| Formula | Symmetry | Theory | Effective mass of electrons [m0] |
|---|---|---|---|
| C2H6AlF4N5 | Fdd2 | r2SCAN+rVV10 | 9.10 |
| trigonal Al₂Cl₈InLi | P3̄m1 | r2SCAN+rVV10 | 3.00 |
| KPbVO5 | C2/c | r2SCAN | 0.95 |
| K2Ca2NpO6 | C2/m | r2SCAN | 24.00 |